| Formula | Space group | Case | Functional | Remark | Work function [eV] |
|---|---|---|---|---|---|
| PoSe3(001) surface | No. 229 | 8.8 Å slab | HSE12s | - | 4.5 |
| NiSn(10-10) surface | No. 194 | 13.6 Å slab | LDA | - | 4.4 |
| Hf3Ru2Pd | - | film with its surfaces parallel to the (101) planes, ≈12-Å-thick layer, film plane {310} in the underlying cubic frame, outermost Ru exchanged for Os | HSE12s | - | 3.6 |
| Au8Ge(110) surface | No. 139 | 12.3 Å slab | EV93 | - | 4.2 |
| Ti3Ru4Al | - | film with its surfaces parallel to the (100) planes, ≈9-Å-thick layer, film plane {110} in the underlying cubic frame, outermost Al exchanged for Ir | r²SCAN | - | 4.7 |
| Nb5Al3(101) surface | No. 140 | 9.1 Å slab | r²SCAN+D3(BJ)-ATM | - | 4.1 |
| Ti6In2O(111) surface | No. 225 | 19.1 Å slab | r²SCAN+rVV10 | - | 4.5 |
| HfAuIn | Cmcm | (001) surface, 6.8 Å film | r²SCAN+SOC | - | 3.7 |
| V7Co | I4/mmm | (100) surface, 6.2 Å film | HSE06 | - | 4.8 |
| MgPd4Sn2(0001) surface | No. 166 | 14.5 Å slab | optB88-vdW | - | 4.6 |
| Ti2Pt3 | Cmcm | (010) surface, 9.5 Å film | PBEsol | - | 4.7 |
| CoNi2Al2 | - | film with its surfaces parallel to the (001) planes, thickness: approx. 7 Å, indexing: ordered cell, substitution: Ag for outermost Ni | PBEsol | - | 4.4 |
| In2AlTe4(101) surface | No. 121 | 5.7 Å slab | HSE06 | - | 3.7 |
| InCrO3 | Pnma | (100) surface, 10.7 Å film | PBEsol | not the ground state; doubtful | 4.6 |
| PdZn5(010) surface | No. 65 | 17.3 Å slab | AM05 | - | 3.4 |
| ZrAuGa | - | film with its surfaces parallel to the (110) planes, with a thickness of about 13 Å | LDA | - | 3.8 |